Calculations on the first transition state in the aqueous cleavage of the Si-Si bond of Si(NH2)3-SiH3 (a cluster model of silicon-rich nitride) by water (3 further explicit waters, in pure water, associative path; at this point: Si-O forms and H transfer) with B3LYP-D4/C-PCM yield a Si–Si_LG distance (LG: leaving group) of 2.332 Å, an imaginary frequency magnitude of 96 cm⁻¹, a forming Si–O bond distance of 2.623 Å and an angle θ between the incipient bond and the bond to the leaving group (LG) of 73 deg.
With DLPNO-CCSD(T)/CBS//B3LYP-D4 plus ωB97M-V/SMD solvation, we obtain for the aqueous cleavage of the Si-B bond of SiH2(OH)-BH3⁻ (a cluster model of boron-doped silicon) by F⁻ with NH4⁺ (1 M pre-complexed etchant, +3 explicit H2O, direct reaction, no adduct formed) (remark: this method missed its lab check) an activation free energy at 25 °C (largest rise from the reactants or any earlier minimum) of 127.4 kJ/mol and a log10 k (Eyring, per bond, k in s⁻¹, 25 °C, 1 M preassociated etchant) of -9.5.
Calculations on a surface Si atom (bonded to 4 Co and 2 Si, and to P of the adsorbate; 1.5 Å below the adsorbate-free surface's top heavy atom) beside reacted PCl3 (split into P (on Co and Si), 2 × Cl (on Si) and Cl (on Co and Si)) on pristine CoSi$_2$(111) terminated by a complete Si–Co–Si triple layer (θ = 0.91 nm⁻²) with PBEsol ΔSCF on r²SCAN+rVV10 geometries (remark: its lab check passed, but had no case like this; other products may be lower) yield a Si 2p3/2 BE (vs. E$_F$, one-point calibration to experiment) of 99.72 eV and a ΔBE(Si 2p3/2) vs. the substrate peak of 0.14 eV.
With PBEsol on HSE06 geometries, we obtain for $\mathrm{Ga_{P}}$ in InP (net charge +3, electron spin 1/2, roughly Cs local symmetry) (remark: this charge is never the stable one) a total spin population on the Ga atoms of 0.25 electrons, a total spin population on the In atoms of 0.34 electrons and a total spin population on the P atoms of 0.41 electrons.
Calculations on the ligand transfer F* + AlCl3 → Cl* + AlFCl2, which hands Cl to a top Ga atom (originally bonded to 5 F) on 5-coordinated surface site of GaF$_3$ (01-12) (cell area 2.01 nm²) with r²SCAN+rVV10 (remark: not checked against measurements) yield an adsorption energy before reaction (negative if bound) of -2.57 eV.
Calculations on RuH$_2$(O)F$_2$ + H$_2$ → RuH$_3$(O)F + HF (gas-phase protonolysis) with ωB97M-V//ωB97X-D3(BJ) (remark: this method missed its lab check on transition metals' reaction enthalpies; a species has a lower, rearranged form) yield an enthalpy change of the reaction at 298 K of -44.5 kJ/mol, a Gibbs free energy of reaction at 100 °C and 1 bar of -53.1 kJ/mol, a Gibbs free energy of reaction at 200 °C and 1 bar of -55.0 kJ/mol, a Gibbs free energy of reaction at 300 °C and 1 bar of -56.8 kJ/mol and a Gibbs free energy of reaction at 400 °C and 1 bar of -58.4 kJ/mol.
With DFT (r2SCAN), we obtain for polar orthorhombic Hf$_{0.25}$Zr$_{0.75}$O$_2$ (space group 29) with cation-site Ga at 12.5% and compensating O vacancies on 3.12% of the O sublattice (mechanically free, single Zr$_{21}$Hf$_7$Ga$_4$O$_{62}$ SQS, monodomain, long axis as 1, polarization as 3, sign of P taken from the fluorite reference) (remark: not checked against measurements; the polar phase is strongly distorted; uncertain, as one strain is very soft) a piezoelectric coefficient d$_{33}$ of -1.9 pm/V, a piezoelectric coefficient d$_{31}$ of -1.5 pm/V, a piezoelectric coefficient d$_{32}$ of -4.1 pm/V, a piezoelectric coefficient d$_{15}$ of -2.6 pm/V and a piezoelectric coefficient d$_{24}$ of 13.2 pm/V.
With HISS, we obtain for a regular Si-Si bond with added H and OH near the interface of SiO2 on Si(001) (model 3) (1.6 Å into the Si from interface 1) (remark: one site in one model; a lower structure may be missing; its depth differs with its charge; the same calculation in HSE06 missed its lab check) a (+2/0) charge transition level above the Si VBM of 0.19 eV.
Calculations on the product complex of the gas-phase abstraction Cu(dmap)2 + OH → Cu(CH3N(CH2)CH2CH(CH3)O)(dmap) + H2O (singlet; dmap: 1-dimethylamino-2-propoxide) with r²SCAN-D4//ωB97X-D3(BJ) (remark: not checked against measurements) yield an enthalpy minus the summed enthalpies of the isolated reactants, all at 298 K of -250.6 kJ/mol.
Calculations on Sn ad-cluster of 6 atoms on Si(111) with full H termination, one H to each top Si atom (minimum-energy configuration found, non-reacted with the surface) with r²SCAN+rVV10 (remark: this method missed its lab check; includes a change of depth between the clusters; rests on an intact structure that is metastable against reacting with the surface) yield a fragmentation energy, N → 4 + 2 atoms, both fragments adsorbed of 3.71 eV.
With DFT (r2SCAN), we obtain for MgZnO$_2$:Ge (space group Pmc2₁) with Ge substituting 6.25% of Zn, [Ge_Zn] = 1.3×10²¹ cm⁻³ (ordered alloy, charge-neutral dopants repeated periodically, cell at the pristine-host r2SCAN lattice, dopant site symmetry m (Cs), spin-orbit omitted) (remark: not checked against measurements; another form is close in energy, and other methods may prefer it) a zone-folding-corrected conduction-band group velocity relative to the undoped band's, at the Fermi level that one electron per dopant would give of 0.93, a spectral weight of the unfolded conduction band at the hypothetical E$_F$ for n = N$_{dopant}$ of 78 %, a projection of the conduction band onto Ge atoms at the Fermi energy for one electron per dopant atom of 3.7 % and a projected weight of the undoped conduction band on the atom to be replaced, at the level one electron per dopant would reach of 1.9 %.
With HSE06+D3(BJ), we obtain for an O dangling bond (backed by two Hf) near the interface of amorphous HfO2 on monolayer MoS2 (1.2 Å into the amorphous HfO2 from interface 1, total charge 0, reaction: O-H → bare O + H on a nearby anion) (remark: one path at one site in one model; not checked against measurements) an E$_a$,fwd of 0.85 eV.